DFT results

an O vacancy near the o-HfO2(100)/a-SiO2 interface (distance to interface 1 = 1.9 Å, in a-SiO2, Si coordination number 2) was studied in r2SCAN (remark: one site in one model; one charge is only metastable; the same calculation in HSE06 missed its lab check), where its E(+1/0) − Ev, orthorhombic HfO2 equals -0.18 eV. Within TASK, an O vacancy near the o-HfO2(100)/a-Al2O3 interface (distance to interface 2 = 1.9 Å, in a-Al2O3, Al coordination number 3) (remark: one site in one model; a metastable level in HSE06; not converged with the cell's size; the same calculation in HSE06 missed its lab check) is found to have an E(+1/0) − Ev, orthorhombic HfO2 of 2.68 eV.